BiCdCaSrAs (space group No. 36) / HSE06 hybrid DFT / heat of formation -0.91 eV per atom
ClO2F7 (space group No. 5) / a learned potential, harmonic, on a structure that the potential relaxed and DFT didn't / frequency of the softest zone-centre optic mode with a machine-learning interatomic potential (negative when imaginary) -24 cm-1 / highest zone-centre mode wavenumber from an ML force field neglecting LO/TO splitting 1314 cm-1 / lowest phonon frequency at cell-doubling wavevectors from a machine-learning potential (negative if imaginary) -19 cm-1 / largest imaginary phonon frequency from a machine-learning potential (given as negative, 0 if none) -24 cm-1 / highest phonon frequency from a machine-learned interatomic potential 1323 cm-1
rock-salt tin monosulfide (space group No. 225) / HSE06 hybrid DFT / magnetization M 0.00 Bohr magnetons per atom
Pd7Ag4Ge6 (space group Im-3m) / r2SCAN meta-GGA / volumetric mass density 9.70 g/cm^3 / E_compound − E_competing phases 104 meV per atom / atomization energy per atom 3.97 eV per atom / total density of states (TDOS) at E_F 0.38 per eV per atom
AlPtSi (space group No. 62) / r2SCAN meta-GGA / solar absorptance of a flat surface 43 % / negative of the ratio of the real to the imaginary part of the permittivity at 633 nm 0.00 / reflectivity R(λ = 633 nm) 45 % / visible light transmittance of a film 10 nm thick 30 %
Au3Ca2Sb (space group No. 25) / r2SCAN meta-GGA / volume 23.3 Å3/atom
LiLuO2 (space group I41/amd), ion: Li, by: vacancy, directions: 1 / a learned potential (on structures that it relaxed and DFT didn't) / MLIP migration energy for vacancy-mediated Li diffusion along the most favorable pathway 0.61 eV
K2TeCl4 (space group No. 139) / r2SCAN meta-GGA / volumetric mass density 2.64 g/cm^3 / E_compound − E_competing phases 47 meV per atom / atomization energy per atom 2.84 eV per atom
W2Sr2O3N3 (space group No. 166) / r2SCAN meta-GGA / volume 12.6 Å3/atom
Ba2AgO4H (space group No. 8) / r2SCAN meta-GGA / magnetization M 0.00 Bohr magnetons per atom
SnCdAcH (space group No. 156) / r2SCAN+rVV10 / DOS effective mass of electrons m_de 0.28 mₑ / m*_e along the lightest axis 0.20 mₑ / electron effective mass in the heaviest direction 0.38 mₑ / vertical energy gap from the conduction band edge to the next band up 2.49 eV / DOS effective mass m_d* for holes 0.25 mₑ / hole effective mass in the lightest direction 0.10 mₑ
PtBa2Rb2 (space group No. 166) / r2SCAN+rVV10 / magnetization M 0.00 Bohr magnetons per atom
Sr5Ge3 (space group I4/mcm) / r2SCAN meta-GGA / charge-current spin polarization P_j (majority spin positive) 0.0 % / minimum directional plasma frequency 0.60 eV / largest principal plasma frequency 1.32 eV / product of bulk resistivity and electron mean free path 102.0 10⁻¹⁶ Ω m² / resistivity × electron MFP, best axis 72.9 10⁻¹⁶ Ω m² / ρ_0λ along the worst transport axis 504.3 10⁻¹⁶ Ω m²
AlTh2Ge2 (space group No. 127) / DFT (PBEsol) / volume 22.6 Å3/atom
Be5Y (space group No. 191) / r2SCAN meta-GGA / volumetric mass density 3.17 g/cm^3 / E_compound − E_competing phases 54 meV per atom / atomization energy per atom 3.98 eV per atom / total density of states (TDOS) at E_F 0.26 per eV per atom
filled skutterudite Os4CaSb12 (space group No. 204) / PBEsol, quasi-harmonic to first order / PBEsol mean coefficient of linear thermal expansion (CLTE) between 300 and 1000 K 10.5 ppm/°C / PBEsol coefficient of linear thermal expansion (CLTE) at 300 K, averaged over the three axes 10.1 ppm/°C / mode-averaged Grüneisen parameter at 300 K calculated with the PBEsol functional 1.90 / thermal pressure coefficient αK_T at 300 K (PBEsol) 3.24 MPa/K
Zr2LuN (space group No. 160) / r2SCAN+rVV10 / magnetization M 0.00 Bohr magnetons per atom
Ac2La4B2N7 (space group No. 12) / r2SCAN+rVV10 / maximum plasma frequency 2.23 eV / ratio of the largest to the intermediate principal plasma frequency 2.7
YbBaNa3N (space group No. 156) / r2SCAN meta-GGA (remark: the magnetic order is undecided) / maximum local magnetic moment 0.31 Bohr magnetons / magnetisation μ_0M 0.01 T / Fermi-level spin polarization magnitude 45 % / E(lowest non-FM order) − E(FM) 0.0 meV per magnetic atom
ZnSrGe2O6 (space group No. 8) / HSE06 hybrid DFT / volume 12.8 Å3/atom
Bi2Pd2Li3 (space group No. 160), wavelength: 633, thickness: 10 / PBEsol, for the best-conducting or the mean polarisation / lowest plasmon energy for the most conductive or the average polarisation 2.33 eV
Rb2CuTaS4 (space group Fddd) / r2SCAN meta-GGA / volumetric mass density 3.97 g/cm^3 / E_compound − E_competing phases 6 meV per atom / atomization energy per atom 4.42 eV per atom
Ni7Sr3Si4 (space group No. 194) / r2SCAN+rVV10 / heat of formation -0.51 eV per atom
hafnium tin carbide MAX phase / PBEsol, quasi-harmonic to first order / mode-averaged Grüneisen parameter at 300 K calculated with the PBEsol functional 1.51 / axial thermal expansivity α_a at T = 300 K using the PBEsol functional 8.1 ppm/°C / axial thermal expansivity in the b direction at 300 K from DFT-PBEsol 8.1 ppm/°C / α_c (300 K, PBEsol) 5.5 ppm/°C; vs lab value: linear thermal expansion coefficient 8.1 10⁻⁶/K (211 MAX phase, polycrystal, dilatometry)